When P at a vacancy trap on the Si sublattice of Ni₂Si in Pnma (P uptake from PH₃ with H₂ evolution, at a site bordered by 9 Ni, counting the cost of creating the vacancy by moving one Si to its elemental phase) is calculated with r²SCAN (remark: not checked against measurements), the solution energy without ZPE correction is 0.40 eV and the ZPE-corrected solution energy is 0.22 eV.

We ran PBE0-D3(BJ)/SMD//B3LYP-D4 with 12 explicit outer waters on the aqueous half-reaction [PtCl(OH)3(H2O)2] + 2 e⁻ ⇌ [PtCl(OH)3]²⁻ + 2 H2O (remark: the method's mean absolute error on like measurements is 0.19 V) and found that its standard redox potential (vs. SHE) is 0.56 V.

When an O atom (bonded to 3 In; 2.63 Å from the defect) at interstitial H (charge -1; as H on metal; nearest metals Zn at 1.6 Å, In at 2.1 Å, In at 2.6 Å, In at 3.0 Å and In at 3.4 Å) in amorphous In-Ga-Zn-O (In:Ga:Zn = 2:1:2) is calculated with r²SCAN (remark: not checked against measurements; a learned potential made the glass; usually not the lowest form at this charge; without the cell's charged background, about 0.2 eV higher per unit of positive charge; with the core hole its sign may differ), the initial-state O 1s core-level shift (CLS) from the mean O binding energy in the defect-free film is 0.02 eV and the ΔEB(O 1s, initial state) with respect to the same site in the defect-free cell is -0.01 eV.

When solid Sr(C13H22N)2 (C13H22N has SMILES Cc1c(C)c(CCN(C)C)[c-](C)c1C) (molecular solid, space group: R3̄c, formula units per primitive cell: 6, packing: hypothetical, from the Ba analog) is calculated with r²SCAN+rVV10//rev-vdW-DF2 (remark: the same calculation in rev-vdW-DF2 missed its lab check on differences between like compounds), the energy of sublimation in the static-lattice approximation is 166.4 kJ/mol and the ΔH_sub(298 K) estimated as ΔE_static − 2RT is 161.4 kJ/mol.

When an ordered monolayer of the phosphonic acid C2H7O3P (R-PO(OH)2 → RPO3H* + H*, R = ethyl, H* on a surface anion) on unpassivated (110) face of rutile-structured SnO₂ is calculated with optB88-vdW on rev-vdW-DF2 geometries (remark: this kind of calculation missed its lab check; sensitive to the slab's thickness; at one density or more, not every molecule is bonded to the surface; at one density or more, a proton has passed between the heads, so the equation gives their average form; at one density or more, protons moved, so the layer isn't quite the equation's product), the optimal packing density among 2.33, 3.11 and 4.66 (lowest energy per molecule) is 2.33 molecules/nm².

We ran binary-encounter-Bethe (BEB) theory on G0W0 levels//ωB97X-D3(BJ) on gaseous Al(vinyl)Cl (name: chloro(vinyl)aluminium) (remark: not checked against measurements) and found that its electron kinetic energy at the ionisation cross-section peak (E_peak) is 64 eV.

When the reaction Al(C₂H₅)₃Cl* → Al(C₂H₅)₂Cl* + C₂H₅* on Al/Cu-terminated θ-CuAl₂(101) is calculated with r²SCAN+rVV10//rev-vdW-DF2 (remark: this method puts whole depositions too far uphill), the energy of reaction with all species adsorbed separately is -1.04 eV.

When the aqueous oxidation of the Si-H bond of Si(CH3)3-H (a cluster model of hydrogen-rich SiC or SiCO) by HO2⁻ (3 extra explicit H2O, [etchant] = 1 M, one-step oxidation, not the lowest path found) is calculated with PBE0-D3(BJ)/SMD//B3LYP-D4 (remark: this method missed its lab check), the overall free-energy barrier ΔG‡ (25 °C, largest climb from the reactants or any earlier minimum) is 103.4 kJ/mol.